Calculated properties

Compound	Method	Remark	Log10 of the reaction probability per collision from the gas (300 °C)
the reaction SiH3OC(CH3)(CHC(CH3)(O))* → SiH2OC(CH3)(CHC(CH3)(O))* + H* on Ir(111)	harmonic transition-state theory on optB88-vdW//rev-vdW-DF2	the same calculation in rev-vdW-DF2 missed its lab check on barriers; the barrier may be far too high, as the path may not begin at the reactant's lowest pose; it probably has a faster way to split; no saddle was found on the path; further bonds break past the saddle	0.0